* Pm(SO4)F in Pnma: DFT (r2SCAN) E_f -2.73 eV/atom
* Ba2YSe3 in P-3m1: r2SCAN+rVV10 bulk modulus K 54 GPa